Calculated properties

fcc Cu Σ5 (001) twist grain boundary containing H, A = 0.64 nm² per solute
functional: r2SCAN
remark: this method missed its lab check
energy change on moving the solute from an interstitial site in bulk Cu to the most stable segregation site: -0.13 eV